Task: estimate the LDA result for Y5AgZn2 (space group Fmmm, no. 69).
Answer: D(E) averaged from about 0.4 eV below to about 0.4 eV above EF 1.204 states/eV per atom

Q: What does r²SCAN give for the (11-20) surface of MnFe2Co (space group P-6m2) (4.9 Å film)?
A: The theoretical bandgap energy is 0.00 eV.

Q: What does rev-vdW-DF2 give for the (110) surface of Sc3AuGa2 (space group P4/mmm, no. 123) (film thickness 4.8 Å) (remark: doubtful: it includes the strain energy of another functional's geometry)?
A: The surface energy γ is 1.35 J m⁻².

Task: estimate the r2SCAN+D3(BJ) result for a sheet of Lu2PbCl2 (space group R-3m) (3 layers).
Answer: mean nearest-neighbour (NN) spacing 2.829 Å, distance between the outermost atomic planes 24.78 Å and average interlayer distance d 9.193 Å

Task: estimate the rev-vdW-DF2 result for the (11-20) surface of HfZr2TiN4 (space group P3m1, no. 156) (film thickness 6.2 Å) (remark: doubtful: it includes the strain energy of another functional's geometry).
Answer: surface energy γ 2.74 J m⁻²

Q: What does r²SCAN give for Si substituting for N (Si_N) (site 4 of 5) in Sc3GaN4 (space group Pmmm, no. 47) (6.25% Si doping)?
A: The a is 3.218 Å, the unit cell dimension b is 4.385 Å, the length of lattice vector c is 13.61 Å, the average distance from the dopant site to its 6 nearest neighbors is 2.597 Å and the ΔV/V (per-atom volumes) is 9.671 %.

Task: estimate the PBEsol result for Ti4Co5Cu (space group P4/mmm, no. 123) (remark: without LO-TO splitting).
Answer: ω_max(Γ) 336 cm⁻¹

Q: What does PET-OMat-S+D3(BJ) (machine-learned potential) give for a neutral Li vacancy (V_Li) (site 2 of 2) in Li3AlGa2O6 (space group C2/m, no. 12) (36 atoms per supercell, pure elements as reference)?
A: The defect formation energy is 4.45 eV.

Q: What does r2SCAN+SOC give for the (110) surface of Mg4AgGa5 (space group P4/mmm) (6.3 Å film)?
A: The E_vac − EF is 3.94 eV.

Task: estimate the r²SCAN result for C substituting for B in DyRu3B2 (space group P6/mmm) (1 in 12).
Answer: D(E) averaged from about 0.4 eV below to about 0.4 eV above EF 0.727 states/eV per atom, electron spin polarization in an energy window around EF -6.91 %, net μ_spin per cell 27.87 μB and maximum site-projected spin moment 4.982 μB

Q: What does PET-OMat-S (machine-learned potential) give for Ba2AuN2 (space group C2/c)?
A: The bulk modulus is 34 GPa.

Task: estimate the PET-MAD-S 1.6 (machine-learned potential) result for Ba4Au3 (space group P-1, no. 2).
Answer: heat of formation -0.67 eV per atom

Task: estimate the r²SCAN result for Sc substituting for In (Sc_In) in AgInSe2 (space group R-3m, no. 166) (1/7 substitution).
Answer: a 3.959 Å, length of lattice vector c 19.88 Å, average distance from the dopant site to its 6 nearest neighbors 2.761 Å and ΔV/V (per-atom volumes) -0.321 %

Task: estimate the r²SCAN result for SrNa2SeS (space group C2/m, no. 12).
Answer: hole conductivity effective mass (directional harmonic mean) 0.828 m_e and energy relative to the composition-weighted average of SrNa2S2 and SrNa2Se2 in their P-3m1 forms 6.619 meV per atom

Q: What does EAM (force field) give for the (101) surface of MoPt5Cu4 (space group P4/mmm, no. 123) (film thickness 5.4 Å)?
A: The surface energy γ is 2.44 J m⁻².

Task: estimate the r2SCAN+SOC result for I substituting for Te (I_Te) in V3Te (space group Pm-3n, no. 223) (1/8 substitution).
Answer: D(E) averaged from about 0.4 eV below to about 0.4 eV above EF 0.631 states/eV per atom

Q: What does TASK give for Zn substituting for Al (Zn_Al) in Sr3ZrAl2O9 (space group P-3m1, no. 164) (1/4 substitution)?
A: The D(E) averaged from about 0.4 eV below to about 0.4 eV above EF is 0.632 states/eV per atom.

Q: What does TASK give for neutral Ir on the Ni site (Ir_Ni) in Y2IrNi (space group P4/mmm, no. 123) (periodic cell with 32 atoms)?
A: The D(E) averaged from about 0.4 eV below to about 0.4 eV above EF is 0.477 states/eV per atom.

Task: estimate the r²SCAN result for BaCaCu2Si2 (space group P-3m1, no. 164) (remark: doubtful).
Answer: D(E) averaged from about 0.4 eV below to about 0.4 eV above EF 0.529 states/eV per atom

Task: estimate the r²SCAN result for Hf substituting for Pd (Hf_Pd) in B2 PdAl (12.5% Hf doping) (remark: doubtful: the k-mesh, or the interpolation on it, may be too coarse).
Answer: average distance from the dopant site to its 8 nearest neighbors 2.763 Å

Q: What does HSE06 give for neutral Al on the Cu site (Al_Cu) in Cu2Al5 (space group R-3m, no. 166) (Al-rich environment, 49 atoms per supercell) (remark: doubtful: it includes the strain energy of another functional's geometry)?
A: The defect formation energy is 0.17 eV.

Task: estimate the HISS result for TiNbMnRu (space group F-43m, no. 216).
Answer: theoretical bandgap energy 0.00 eV

Task: estimate the rVV10 result for a nanosheet of VSnS4 (space group P2/c, no. 13) (1-layer).
Answer: net magnetic moment μ 0.17 μB/atom

Q: What does r²SCAN give for the (100) surface of CaRu2As2 (space group I4/mmm, no. 139) (film thickness 4.2 Å)?
A: The D(E) averaged from about 0.2 eV below to about 0.2 eV above EF is 0.974 states/eV per atom.